DFT results

At the DD-PBE0 on r2SCAN geometries level, amorphous Y₂O₃ with one added Na atom (EF halfway between the valence and conduction band edges) (remark: not checked against measurements; a learned potential made the glass) shows a ground-state charge state of 1 e.

According to HSE06 on r2SCAN geometries, oxygen replacing carbon at the silicon-core 90° Shockley partial basal dislocation in hexagonal silicon carbide (SiC) (P6₃mc) (4H polytype, Burgers vector 1/3⟨1-100⟩, line along ⟨11-20⟩, glide plane (0001), core structure: glide set, with the double-period reconstruction, one defect per 12.3 Å of line) (remark: not checked against measurements) has a lowest-formation-energy charge state in the dislocation core, EF at midgap of 0.00 e, a most stable charge state in the bulk with the Fermi level at mid-gap of 2 e, a charge transition level ε(+2/0) at the dislocation core, relative to the bulk VBM of 1.56 eV, a charge transition level ε(+2/+1) in the bulk, relative to the VBM of 2.12 eV and a charge transition level ε(+1/0) in the bulk, relative to the VBM of 2.33 eV.

According to HSE06 on r2SCAN geometries, amorphous SnO₂ with one added Al atom (EF halfway between the valence and conduction band edges) (remark: not checked against measurements; a learned potential made the glass) has a ground-state charge state of 3 e.

At the r2SCAN+rVV10 on r2SCAN geometries level, amorphous Ga₂O₃ with one added La atom (EF halfway between the valence and conduction band edges) (remark: not checked against measurements; a learned potential made the glass) shows a ground-state charge state of 3 e.

At the HSE06 on r2SCAN geometries level, an extra K atom in fluorosilicate glass (SiOF) with 7% F (Fermi level at mid-gap) (remark: not checked against measurements; the glass is a bond-switching model) shows a ground-state charge state of 1 e.

According to r2SCAN meta-GGA, an isolated Mg atom dissolved in a-SiOₓ of composition x = 1.5 (EF halfway between the valence and conduction band edges) (remark: not checked against measurements; the glass is a bond-switching model; no lower charge was tried) has a ground-state charge state of 0.00 e.

According to PBEsol on r2SCAN geometries, an extra Cu atom in amorphous As2Se3 (Fermi level at mid-gap) (remark: the same calculation in r2SCAN missed its lab check; a learned potential made the glass; no lower charge was tried; the guest binds to a flaw of the glass in some cells) has a ground-state charge state of -1 e.

At the PBEsol on r2SCAN geometries level, one excess Cu atom in amorphous carbon hydrogenated to 36 at.% H (EF halfway between the valence and conduction band edges) (remark: not checked against measurements; the glass is a bond-switching model) shows a ground-state charge state of 0.00 e.

At the r2SCAN+rVV10 on r2SCAN geometries level, an extra Ba atom in fluorosilicate glass (SiOF) with 7% F (Fermi level at mid-gap) (remark: not checked against measurements; the glass is a bond-switching model) shows a ground-state charge state of 2 e.

At the PBEsol on r2SCAN geometries level, an interstitial In solute atom in hydrogenated amorphous silicon carbonitride SiCN:H (39% H) (EF halfway between the valence and conduction band edges) (remark: not checked against measurements; the glass is a bond-switching model) shows a ground-state charge state of 1 e.

According to HSE06 on r2SCAN geometries, interstitial cobalt atom at a pure-edge Lomer dislocation in cubic germanium (Ge) (Fd3̄m) (Burgers vector 1/2⟨110⟩, line along ⟨110⟩, glide plane (001), core structure: 5/7 ring, one defect per 16.1 Å of line) (remark: not checked against measurements; an electronic state is unsure; the crystal between the cell's cores is strongly sheared) has a lowest-formation-energy charge state in the dislocation core, EF − EV = 12% of Eg of 1 e and a lowest-formation-energy charge state in the bulk crystal, EF − EV = 12% of Eg of 1 e.

According to r2SCAN meta-GGA, an extra Cu atom in silicon-rich hydrogenated amorphous silicon nitride (SiN:H) with 13% H (Fermi level at mid-gap) (remark: not checked against measurements; the glass is a bond-switching model) has a ground-state charge state of 1 e.